Simulation summary

Q: What does r2SCAN-D4/SMD//B3LYP-D4 give for HF-induced splitting of Hf(OH)3-OHf(OH)3 (HfO2 model cluster) at its Hf–O bond under aqueous conditions (2 added explicit waters, c(etchant) = 1 mol/L, via initial addition of the new group to the metal) (remark: this method missed its lab check; the change with temperature is unreliable; the metal has fewer neighbors than in many solids, so may react far more easily than its film; the metal may hold too few waters; ωB97M-V's barriers on metals are below measured ones; forms with a further bridge, which can be much lower, were left out)?
A: The log10 of the Eyring rate constant per bond (s⁻¹) at 80 °C and 1 M etchant is 5.9.

Task: estimate the r2SCAN-D4//ωB97X-D3(BJ) result for the gas-phase product complex Rh(CH3C(O)O)F5·HF from the protonolysis RhF6 + CH3C(O)OH (total spin 3/2) (remark: not checked against measurements).
Answer: 298 K enthalpy referenced to the isolated reactants -61.1 kJ/mol

Q: What does ωB97M-V/C-PCM//B3LYP-D4 give for the aqueous cleavage of the Ge-Ge bond of GeH2-Ge on an edge of a ten-atom cage cut from germanium and capped with H, as on a (100) face (a cluster model of germanium) by water (alternative direct route with no adduct rather than the lowest route found, in neat water with 3 additional explicit waters) (remark: this method missed its lab check; rough, as a constrained structure stands in for a saddle; ωB97M-V's barriers for Ge and SiGe are far above those from measured etch rates)?
A: The activation free energy at 25 °C (largest rise from the reactants or any earlier minimum) is 175.0 kJ/mol.

Task: estimate the r2SCAN + harmonic transition-state theory result for an N vacancy near the interface of SiO2 on the polar faces of Al0.25Ga0.75N (5.9 Å into the Al0.25Ga0.75N from interface 2, the N face, (000-1), of Al0.25Ga0.75N against SiO2, total charge +2, reaction: H in the N vacancy → the vacancy + H on a nearby anion) (remark: one path at one site in one model; the products have a lower arrangement; only H's modes are counted; no tunnelling; not checked against measurements).
Answer: ratio of reverse rate constants for H and D, kr(H)/kr(D), at 125 °C 3.9 and ratio of reverse rate constants for H and D, kr(H)/kr(D), at 400 °C 2.3

Q: What does dielectric-dependent range-separated hybrid r2SCAN give for a vacancy of Sn beside an adatom of H in free-standing monolayer 1T-SnS2 (remark: a charge is only barely stable; such values missed their lab check)?
A: The transition level ε(−/2−) measured from the VBM is 3.56 eV, the transition level ε(−/2−) measured down from the CBM is 0.02 eV and the position of the -1/-2 defect transition level relative to E_vac is -4.46 eV.

Q: What does harmonic transition-state theory on rev-vdW-DF2 give for the decomposition of surface-bound MoO2I2 to surface-bound MoO2I and I on Mo(321) with 5.4 coadsorbed Al atoms per nm² (1.11 nm² surface supercell) (remark: this method missed its lab check on clean surfaces' barriers; may be too fast, as any rise to the separated fragments isn't counted)?
A: The log10 of the fraction of gas-phase collisions with the surface that lead to reaction at 300 °C is 0.0.

Q: What does RPBE give for grain boundary diffusion of Fe along the Σ7 (321)[-111] symmetric tilt boundary in fcc Al (remark: the same calculation in r2SCAN missed its lab check; metastable, as the host can rebuild around the defect)?
A: The activation energy difference relative to bulk diffusion, along the easiest direction is -0.64 eV and the ΔQ + E_seg for the direction of lowest activation energy, with ΔQ = Qgb − Q_bulk is -1.45 eV.

Task: estimate the HSE06-D3(BJ) on r2SCAN+rVV10 geometries result for single-layer ZrSe2 stacked on polar single-layer Al2Se3 with the α-In2Se3 structure (1×1-on-1×1 heterostructure, misfit strain in the polar layer, its tetrahedral side in contact, its dipole directed toward ZrSe2) (remark: not checked against measurements).
Answer: electrostatic potential offset of the upper vacuum from the lower vacuum 1.862 V

Q: What does BEEF-vdW on rescaled rev-vdW-DF2 geometries give for one Zn atom filling a single Zr vacancy 4.3 Å beneath the Si-terminated (021) facet of ZrSi2 (cell axes ordered c < a < b) (remark: the same calculation in rev-vdW-DF2 missed its lab check on pure metals; not fully relaxed)?
A: The Zn_Zr defect formation energy with chemical potentials from solid Zn and solid Zr is 4.39 eV and the E_segr from a like site at 4.6 Å depth to this site (negative if exothermic) is 0.31 eV.

Q: What does HSE06-D3(BJ) on r2SCAN+rVV10 geometries give for a HfSSe (Se-Hf-S from the bottom) on HfSe2 bilayer with the HfSe2 layer on AbC and the HfSSe layer on CbA sites (stacking listed bottom to top, anions in uppercase, layers strained to a common in-plane lattice constant) (remark: not checked against measurements)?
A: The electrostatic potential difference (vacuum above minus vacuum below) is 68.5 mV.

Task: estimate the HSE06-D3(BJ)//r2SCAN+rVV10 result for the etch step (*N)3SiF + HF(g) + NH3(g) → (*N)2SiF2 + *NH + NH3(g) (HF breaking the Si-N back bond, with NH3 as the proton's relay) on amorphous Si3N4 terminated with 4.3 F atoms and 4.3 NH groups per nm² (reacting Si: initial d(Si-F) = 1.58 Å, d(Si-N) = 1.73, 1.77, 1.80 Å, 1.80 Å bond broken, 1.16 nm² supercell) (remark: r2SCAN+rVV10 missed its lab check on barriers; a barrierless path may exist; a higher saddle may lie on the way; a lower path may exist; its edge-sharing tetrahedra may be unusually reactive; one patch of a glass that a learned potential made; one site of one small amorphous model; the saddle covers only a later part of the step; the surface is metastable, as it has a lower form).
Answer: reaction barrier relative to the initial structure of the pathway 2.79 eV and energy of the transition state with respect to the infinitely separated reactants 0.94 eV

Q: What does DFT-r2SCAN give for Si on Ga's site with added H near the interface of amorphous Al2O3 on β-Ga2O3(-201) (2.3 Å on the β-Ga2O3 side of interface 1) (remark: one site in one model; shallow levels aren't counted; its depth differs with its charge)?
A: The stable charge across the gap of β-Ga2O3 is 2 e.

Q: What does LAK ΔSCF on r2SCAN geometries give for the O atom (of those within 4 Å) whose 1s level changes most at an O vacancy (charge 0) in Ga-Zn-O in the amorphous phase (Ga:Zn at. ratio 2:1) (remark: not checked against measurements; a learned potential made the glass; some sites include a lasting rearrangement of the glass)?
A: The O 1s XPS binding-energy shift from the element's mean in the defect-free film (32-site average) is -0.15 eV, the O 1s core-level binding energy shift relative to the O average in the defect-free film (minimum over 32 sites) is -1.37 eV, the ΔBE(O 1s) relative to the O mean in the defect-free film (max of 32 sites) is 0.86 eV, the O 1s ΔBE spread (1σ over 32 sites) is 0.54 eV, the ΔEB(O 1s) averaged over the 11 sites with a first coordination shell of 2 Ga and 1 Zn, measured from the mean O value in the film without defects is -0.29 eV and the mean O 1s binding energy of the 13 sites bound to 3 Ga minus that of all O atoms in the defect-free film is 0.05 eV.

Q: What does rev-vdW-DF2 give for the HN(CH3)2 adsorbate on the Al/Ru-terminated RuAl(110) facet (remark: this method missed its lab check on binding energies)?
A: The adsorption free energy in the harmonic approximation at 200 °C and 10 Pa is 0.02 eV, the adsorption free energy in the harmonic approximation at 300 °C and 10 Pa is 0.27 eV and the adsorption free energy in the harmonic approximation at 400 °C and 10 Pa is 0.52 eV.

Task: estimate the r2SCAN+rVV10 result for tetragonal (P42/nmc) Hf0.75Zr0.25O2 with Mg on 3.12% of the cation sites and compensating vacancies on 1.56% of the O sites (stress-free, one quasi-random Hf23Zr8MgO63 cell) (remark: this method missed its lab check).
Answer: total energy relative to the ferroelectric orthorhombic phase (Pca21) 47.4 meV per formula unit

Task: estimate the HSE06-D3//r2SCAN+rVV10 result for iPrOH adsorbed on hydroxylated monoclinic HfO2(001), with 7.6 bridging OH per nm² (molecular adsorbate, areal density 0.95 nm⁻²) (remark: not checked against measurements).
Answer: energy of adsorption, negative when adsorption is favorable -1.21 eV

Q: What does TASK give for a two-Al-backed O dangling-bond trap near the amorphous Al2O3/single-layer MoS2 interface (a-Al2O3 side of interface 1, d = 1.3 Å) (remark: one site in one model; a metastable level in HSE06; the defect moves or rebonds away from this site; includes a wider rearrangement of the stack; its depth differs with its charge; the same calculation in HSE06 missed its lab check)?
A: The defect level (+1/0) above the valence band edge of monolayer MoS2 is 0.57 eV.

Task: estimate the DFT-HSE06 result for an N dangling bond (backed by two Si) with Se in place of the N near the interface of Si3N4 on the polar faces of GaN (5.4 Å into the amorphous Si3N4 from interface 1, the Ga face, (0001), of GaN against Si3N4) (remark: one site in one model; a metastable level; the defect moves or rebonds away from this site; this method missed its lab check).
Answer: thermodynamic charge transition level ε(+2/+1) referenced to the GaN valence band maximum 2.04 eV

Q: What does r2SCAN on HSE06 geometries give for N on O's site next to interstitial Li in wurtzite ZnO (space group P63mc) (charge +1, spin 1/2, about Cs symmetry)?
A: The total spin population on the Li atoms is 0.00 electrons, the total spin population on the N atoms is 0.67 electrons, the total spin population on the O atoms is 0.21 electrons and the total spin population on the Zn atoms is 0.13 electrons.

Q: What does r2SCAN molecular dynamics give for the recoil ejection of AlF from the surface of reconstructed OH-terminated amorphous Al2O3 surface after OH-to-F exchange at 5.4 nm⁻² (single-trajectory MD, 12.31 eV recoil of the whole AlF group along the outward surface normal, 2 Al-O and 2 Al-F bonds to the surface, Al 1.39 Å below the highest atom, 1.11 nm² cell, 0 K, departing fragment including ligands taken along by the kicked atoms and excluding any that broke off) (remark: a learned potential made the glass)?
A: The maximum decelerating force on the outgoing fragment is 5.72 eV/Å and the rise of the departing fragment at the peak restoring force is 1.76 Å.

Q: What does r2SCAN ΔSCF on HSE06 geometries give for an O atom (bonded to 3 Al at 1.79 to 1.91 Å; 2.5 Å from the defect's centre; 2.8 Å into the amorphous Al2O3 from the interface) at an O vacancy (charge 0; 3.1 Å into the amorphous Al2O3 from the interface) in a stack of amorphous HfO2 on amorphous Al2O3 (remark: atoms' shifts narrowly missed their lab check; one small model of the interface)?
A: The O 1s BE shift (reference: mean peak position inside the amorphous Al2O3, defect absent) is -0.15 eV.

Task: estimate the r2SCAN with HSE06 band edges result for interstitial As in Al7BN8 (space group Cm) (an ordered alloy) (remark: a lower state may be missing; an unsure finite-size correction).
Answer: ZPL (e⁻ capture at q = +3) 2.99 eV, Franck–Condon relaxation energy on electron trapping by the +3 charge state 1.74 eV, mean phonon energy ħω for electron capture at q = +3 61 meV, lower-bound Huang-Rhys factor for capture of an electron by the defect with charge +3 28.7, classical activation energy for non-radiative electron capture by a centre of charge +3 0.22 eV and FWHM at 300 K of the luminescence from electron capture by a centre of charge +3 0.84 eV

Q: What does rev-vdW-DF2 give for the Hf(NH2)(HF)F2 adsorbate on the Hf/N-terminated HfN(100) facet (remark: some starts fell apart, so it may be short-lived)?
A: The minimum bond length from adsorbed-species hafnium to surface nitrogen is 2.08 Å, the shortest Hf(adsorbate)–Hf(surface) bond length is 3.02 Å, the minimum bond length from adsorbed-species fluorine to surface hafnium is 2.16 Å, the minimum bond length from adsorbed-species nitrogen to surface hafnium is 2.34 Å, the longest hafnium-fluorine bond length in the adsorbate is 2.36 Å and the d_F–H of the adsorbed species is 0.97 Å.

Q: What does DFT-PBEsol give for the band of the antisymmetric Si-O stretch of OH bonded to Si (mixed with the bend of OH bonded to Si; one mode per cell) at the reacting site after the step O-H* + SiMe3Cl → O-SiMe3* + HCl on amorphous SiO2 surface carrying 4.1 × 10¹⁴ OH/cm² (1.5 nm² supercell) (remark: not checked against measurements; one small patch, and a learned potential made the glass; the product may have lower forms)?
A: The IR band intensity per simulation cell (electric field along the surface normal) is 6.6 km/mol.

Task: estimate the DFT-PBEsol result for rock-salt AlN co-doped with 16.7 at.% Be and 16.7 at.% Ge (cation basis) (fully relaxed Al32Be8Ge8N48 supercell, one special quasi-random structure) (remark: the same calculation in r2SCAN+rVV10 missed its lab check).
Answer: energy relative to the wurtzite phase 401.7 meV per formula unit

Task: estimate the LAK on r2SCAN geometries result for an O atom (bonded to 1 In and 2 Ga; 2.61 Å from the defect) at interstitial H (charge -1; as a hydroxyl; nearest metals Ga at 2.3 Å, Ga at 2.4 Å, In at 2.6 Å, In at 2.8 Å and Ga at 3.0 Å) in amorphous In-Ga oxide (In:Ga = 2:1) (remark: such values missed their lab check; a learned potential made the glass; it may ionize in a larger cell; metals trap two of the electrons, and in HSE06 such forms are almost never as stable as charge +1; includes a lasting rearrangement of the glass).
Answer: nuclear quadrupole coupling constant C_Q of ¹⁷O 3.65 MHz

Task: estimate the DFT-HSE06 result for In-site Ge in Al3InP4 (space group P-43m) (alloy with an ordered atomic arrangement) (remark: this method missed its lab check on levels).
Answer: zero-phonon line for hole capture in charge state 0 2.15 eV, relaxation energy for hole capture in charge state 0 0.22 eV, average phonon energy ⟨ħω⟩ for hole trapping at a defect of charge 0 43 meV, S (Huang–Rhys, lower bound) for h⁺ capture at q = 0 5.1, classical hole capture barrier (q = 0) 4.24 eV and photoluminescence peak energy for radiative recombination of a valence-band hole with the defect in charge state 0 1.93 eV

Task: estimate the ωB97M-V//r2SCAN+rVV10 result for the etch step F2(g) → F (on 1 S) + F (on 1 Zn) (F2 breaking its F-F bond) on zinc-blende-structure ZnS(110), clean (surface unit cell of 1.22 nm²) (remark: not checked against measurements).
Answer: energy of the product relative to the separated reactants -3.34 eV

Task: estimate the LAK on r2SCAN geometries result for an O atom (bonded to 3 Ga; 3.10 Å from the defect) at an O vacancy with one H 3.0 Å away (charge -1; as H on metal; the missing O was bonded to 3 Ga; the metals nearest to the vacant site are Ga at 1.0 Å, Ga at 1.8 Å, Ga at 2.5 Å, Ga at 3.0 Å and Ga at 3.2 Å) in amorphous form of Ga2O3 (remark: such values missed their lab check; a learned potential made the glass; metals trap two of the electrons; includes a lasting rearrangement of the glass).
Answer: nuclear quadrupole coupling constant C_Q of ¹⁷O 3.25 MHz

Q: What does ωB97X-D3(BJ) give for the reactant-side complex in the gas-phase protolytic ligand exchange Ti(CH3)Cl3 + (CH3)2NNH2 → Ti(CH3N(CH3)NH)Cl3 + CH4 (singlet state)?
A: The entropy change from the isolated reactants at 298 K and 1 bar is -187.8 J/(mol K) and the total Hirshfeld charge of the reactant 1 fragment is -0.22 e.

Q: What does LAK on r2SCAN geometries give for an O atom (bonded to 1 In and 3 Zn; 3.23 Å from the defect) at an O vacancy (charge 0; the missing O was bonded to 3 In and 2 Zn; nearest metals Zn at 1.6 Å, In at 1.9 Å, In at 2.4 Å, Zn at 2.4 Å and In at 2.7 Å) in In-Zn-O in the amorphous phase (In:Zn at. ratio 1:2) (remark: such values missed their lab check; a learned potential made the glass; includes a lasting rearrangement of the glass)?
A: The nuclear quadrupole coupling constant C_Q of ¹⁷O is 1.88 MHz.

Task: estimate the ωB97X-D3(BJ) result for the gas-phase reaction HfCpCl3 + Si(OH)(OSiH3)3 → Hf(OH)Cl3 + Si(OSiH3)3(cyclo[CHCHCHCHCH]) (second reactant: a molecular model of a lone silanol; surface modeled: silica).
Answer: reaction entropy ΔSr (298 K, 1 bar) -14.8 J/(mol K) and ΣZPE(products) − ΣZPE(reactants) -5.6 kJ/mol